r²SCAN gives V2O5 in P4/n a Fröhlich coupling α of the electrons of 2.75, a binding of the electrons' large polaron of 224.6 meV, a mass of the electrons' large polaron of 3.799 mₑ, a Fröhlich coupling α of the holes of 4.39, a binding of the holes' large polaron of 376.5 meV and a mass of the holes' large polaron of 15.266 mₑ.